First-principles data

| crystal | symmetry | system | functional | remark | result |
|---|---|---|---|---|---|
| Ca<sub>2</sub>Pt<sub>7</sub>GaP<sub>3</sub> | F222, no. 22 | point defect S<sub>P</sub> (4-fold site), site fraction 1/12 | r2SCAN+SOC | doubtful: it includes the strain energy of another functional's geometry | ΔE<sub>sub</sub> 0.26 eV |
| CaZn<sub>11</sub> | I4<sub>1</sub>/amd, no. 141 | point defect Al<sub>Zn</sub> (site 3 of 3), site fraction 1/22 | r²SCAN | - | ΔE<sub>sub</sub> 0.15 eV |
| Ba<sub>8</sub>N<sub>4</sub>BrClI<sub>2</sub> | P2/m, no. 10 | - | HSE | - | volume per atom 30.1 Å^3/atom |
| HfZrGe2O8 | Pm | neutral O vacancy (site 1 of 8), 24-atom cell, from the pure elements | rev-vdW-DF2 | doubtful: it includes the strain energy of another functional's geometry | defect formation energy 4.77 eV |
| Hf<sub>2</sub>Zr<sub>3</sub>Se<sub>7</sub>Te<sub>3</sub> | P1, no. 1 | - | r²SCAN | - | density of states N(E) averaged over approximately E<sub>F</sub> ± 0.4 eV 0.146 states/eV per atom |
| Hf<sub>2</sub>Sn<sub>2</sub>PtSe<sub>10</sub> | Cm, no. 8 | two-dimensional (2D) nanosheet, 2-layer stack | r²SCAN | - | calculated VBM–CBM gap 1.07 eV |
| YSbS3 | P21/m | (010) surface, 12.2 Å film | GGA-PBEsol | - | electron affinity 3.71 eV |
| MgNi | P6<sub>3</sub>/mmc, no. 194 | point defect C<sub>i</sub><sup>0</sup>, in the nickel-rich limit, using a cell of 36 atoms | HSE | doubtful: it includes the strain energy of another functional's geometry | defect formation energy 0.91 eV |